With rVV10, we obtain for C10H4Cl4N2O2 (C2/c) (pressure: 6 GPa) a lowest optical phonon frequency at Γ (imaginary shown as negative) of 34.20 1/cm. With DFT (PBEsol), we obtain for VPt4Si5 (P3m1) a lowest optical phonon frequency at Γ (imaginary shown as negative) of -29.26 1/cm. With MACE-MPA-0 (machine-learned potential), we obtain for AgAu2CoIn2 (P3m1) a lowest optical phonon frequency at Γ (imaginary shown as negative) of 51.18 1/cm. Calculations on AuAg2In4 (C2/m) with PET-OMAD-S (machine-learned potential) yield a lowest optical phonon frequency at Γ (imaginary shown as negative) of 47.22 1/cm. With DFT (PBEsol), we obtain for CaCd2O3 (Cmmm) a lowest optical phonon frequency at Γ (imaginary shown as negative) of -214.5 1/cm. Calculations on Pd3Co2 (Cmmm) with PET-OMat-S (machine-learned potential) yield a lowest optical phonon frequency at Γ (imaginary shown as negative) of 87.52 1/cm. Calculations on TiPdSi (P4/nmm) with SevenNet-0 (machine-learned potential) yield a lowest optical phonon frequency at Γ (imaginary shown as negative) of 53.53 1/cm. With rVV10, we obtain for Bi4As2Te3 (P-3m1) a lowest optical phonon frequency at Γ (imaginary shown as negative) of -25.86 1/cm. With DFT (PBEsol), we obtain for Ba3GeO (Pm-3m) a lowest optical phonon frequency at Γ (imaginary shown as negative) of 20.30 1/cm. With SevenNet-l3i5 (machine-learned potential), we obtain for Zn2SnGeO6 (R3) a lowest optical phonon frequency at Γ (imaginary shown as negative) of 108.0 1/cm. With PET-OMat-S (machine-learned potential), we obtain for CoRh4Ni2Cu (P4mm) a lowest optical phonon frequency at Γ (imaginary shown as negative) of 70.54 1/cm. Calculations on Ta6FeBi2 (P-62m) with MACE-MPA-0 (machine-learned potential) yield a lowest optical phonon frequency at Γ (imaginary shown as negative) of 36.46 1/cm. Calculations on Sc6PtSe2 (P-62m) with PET-OMAD-S (machine-learned potential) yield a lowest optical phonon frequency at Γ (imaginary shown as negative) of 67.96 1/cm. Calculations on Ba2ScS4 (I4/mmm) with SevenNet-l3i5 (machine-learned potential) yield a lowest optical phonon frequency at Γ (imaginary shown as negative) of 54.19 1/cm. Calculations on HfTiRuNi (P4mm) with PET-OMat-S (machine-learned potential) yield a lowest optical phonon frequency at Γ (imaginary shown as negative) of 103.9 1/cm. Calculations on MnIrP (P-62m) with SevenNet-l3i5 (machine-learned potential) yield a lowest optical phonon frequency at Γ (imaginary shown as negative) of -119.8 1/cm. Calculations on Pb2SBr2 (R-3m) with BEEF-vdW yield a lowest optical phonon frequency at Γ (imaginary shown as negative) of 34.86 1/cm. With DFT (PBEsol), we obtain for Ca2NiPtO6 (P-3m1) a lowest optical phonon frequency at Γ (imaginary shown as negative) of -157.7 1/cm. Calculations on BaPbTi2O6 (Amm2) (pressure: 20 GPa) with DFT (PBEsol) yield a lowest optical phonon frequency at Γ (imaginary shown as negative) of 50.13 1/cm, an average electronic part of the relative permittivity of 7.439 and a mean long-wavelength refractive index of 2.728. With DFT (PBEsol), we obtain for Au2CuGa (P4/mmm) a lowest optical phonon frequency at Γ (imaginary shown as negative) of 38.82 1/cm. Calculations on Ag5In2Sn (I4/mmm) with PET-OMat-S (machine-learned potential) yield a lowest optical phonon frequency at Γ (imaginary shown as negative) of -42.39 1/cm. With HSE06+D3(BJ), we obtain for C2H7ClN4O5 (P2_1/c) (pressure: 2 GPa) a lowest optical phonon frequency at Γ (imaginary shown as negative) of 59.85 1/cm. With HSE06 hybrid DFT, we obtain for LiPtSn (F-43m) a lowest optical phonon frequency at Γ (imaginary shown as negative) of 154.0 1/cm. Calculations on Zr2PdMn3Al2 (P3m1) with MACE-MPA-0 (machine-learned potential) yield a lowest optical phonon frequency at Γ (imaginary shown as negative) of 86.41 1/cm. With DFT (PBEsol), we obtain for MgSn2As2 (R-3m) a lowest optical phonon frequency at Γ (imaginary shown as negative) of 67.87 1/cm. Calculations on HfPdAg (I4mm) with DFT (PBEsol) yield a lowest optical phonon frequency at Γ (imaginary shown as negative) of 131.9 1/cm. With SevenNet-l3i5 (machine-learned potential), we obtain for BaSrPt2O6 (P3m1) a lowest optical phonon frequency at Γ (imaginary shown as negative) of -72.93 1/cm. Calculations on Li5Ir6Al (Immm) with DFT (PBEsol) yield a lowest optical phonon frequency at Γ (imaginary shown as negative) of -46.95 1/cm. Experiment gives unstrained Li3N (P6/mmm) a refractive index of 2.12 (at 589 nm, only one index listed). Calculations on Li3N (P6/mmm) (+2% equibiaxial strain in (0001)) with r2SCAN+D4 yield a lowest optical phonon frequency at Γ (imaginary shown as negative) of 60.04 1/cm, an average electronic part of the relative permittivity of 5.123 and a mean long-wavelength refractive index of 2.263. Calculations on Ru2PtAl4 (R-3m) with DFT (PBEsol) yield a lowest optical phonon frequency at Γ (imaginary shown as negative) of 115.8 1/cm. Calculations on W2MoGa2 (P4/mbm) with PET-OMAD-S (machine-learned potential) yield a lowest optical phonon frequency at Γ (imaginary shown as negative) of 37.08 1/cm. With MACE-MPA-0 (machine-learned potential), we obtain for La2RhIn4Si2 (I4/mmm) a lowest optical phonon frequency at Γ (imaginary shown as negative) of 57.94 1/cm.